LDA gives orthorhombic Ca2SnO4 [#55] (remark: doubtful: it includes the strain energy of another functional's geometry) a formation energy of -2.9 eV per atom.

PBEsol predicts that monoclinic Li6AsPS2Se6 [#8] has a formation energy of -0.8 eV per atom.

rSCAN predicts that monoclinic Si5Ge2CSn2 [#8] (remark: doubtful: it includes the strain energy of another functional's geometry) has a formation energy of 0.2 eV per atom.

HSE06 predicts that monoclinic ZrSnS4 [#4] has a formation energy of -0.9 eV per atom.

PBEsol predicts that tetragonal CaNi4Si6 [#121] has a formation energy of -0.5 eV per atom.

PBEsol predicts that MgZn3Se2S2 [Cmm2] has a formation energy of -0.9 eV per atom.

MACE-MPA-0 (machine-learned potential) gives tetragonal Cs2OsO2Cl4 [#139] a formation energy of -1.5 eV per atom.

HSE06 predicts that monoclinic W2P3 [#12] (remark: doubtful: it includes the strain energy of another functional's geometry) has a formation energy of -0.4 eV per atom.